DFT results

We ran rev-vdW-DF2 on splitting of Ru(CO)$_2$* into Ru(CO)* and CO* on the (0001) face of ruthenium with preadsorbed oxygen at 11.8 × 10¹⁴ cm⁻² (1.02 nm² cell) (remark: the barrier may be too high, as the path starts above the reactants' lowest state; the saddle has no imaginary mode on a rigid slab; the barrier may be too low, as DFT didn't follow the whole path) and found that its Ru–C distance in the transition state, breaking bond is 2.82 Å, its transition-state net Bader charge of the adsorbate is 0.49 e and its E$_{ZPE}$(TS) − E$_{ZPE}$(IS) is -0.03 eV. We ran rev-vdW-DF2 on the reaction Ru(dmbd)(CO)3* → Ru(dmbd)(CO)2* + CO* on Al-terminated RuAl(100) (dmbd: 2,3-dimethylbutadiene) and found that its Ru–C distance in the transition state, breaking bond is 2.67 Å, its imaginary frequency of the transition state (magnitude, rigid slab) is 24 cm-1, its transition-state net Bader charge of the adsorbate is -2.58 e and its E$_{ZPE}$(TS) − E$_{ZPE}$(IS) is -0.05 eV. We ran rev-vdW-DF2 on the reaction Ru(chd)(CO)2* → Ru(CO)2* + chd* on Ru/Si-terminated CsCl-type RuSi(110) (chd: 1,3-cyclohexadiene) and found that its Ru–C distance in the transition state, breaking bond is 2.99 Å, its imaginary frequency of the transition state (magnitude, rigid slab) is 30 cm-1, its transition-state net Bader charge of the adsorbate is -0.84 e and its E$_{ZPE}$(TS) − E$_{ZPE}$(IS) is -0.06 eV.